Computed values

LaAuO2 (space group No. 194) | r²SCANh | calculated E_gap: 1.1 eV
SiGe3 (space group R3m) | PBEsol | volume: 22 Å3/atom
InGa2AlAs4 (space group Amm2) | LDA | volume: 23 Å3/atom
Co2LaMgP2 (space group No. 164) | PBEsol | E_form: -0.8 eV per atom
BiRu2Mn (space group No. 225), in the unit cell of MnRu2Sb | r2SCAN | density of states N(E) averaged over approximately EF ± 0.2 eV: 0.622 states/eV per atom | Fermi-surface average of vF: 3.397 10⁵ m/s | spin polarization near the Fermi level: 85.59 % | largest atomic spin magnetic moment: 3.819 μ_B
Al2InIr3 (space group No. 123) | PET-OMat-S (machine-learned potential) (remark: without LO-TO splitting) | highest phonon wavenumber at q = 0 (without LO–TO splitting): 400 cm-1
Al2AgCuSe2Te2 (space group No. 1) | HSE06 | volumetric mass density: 5.070 g/cm³ | mean nearest-neighbour distance: 2.503 angstrom | unit-cell edge length a: 6.007 angstrom | b lattice parameter: 6.014 angstrom | unit cell dimension c: 7.100 angstrom | mean interatomic distance between copper and its 4 nearest neighbouring atoms: 2.555 angstrom
RhTi5 (space group No. 123) | PBEsol | lowest Γ-point phonon frequency excluding acoustic modes (imaginary reported as negative): 112.9 cm-1 | basal-plane ρe-ph at 300 K: 49.99 uOhm cm | ρph(300 K) along c: 189.5 uOhm cm | λep: 1.252 | mean free path of electrons at 300 K: 1.566 nm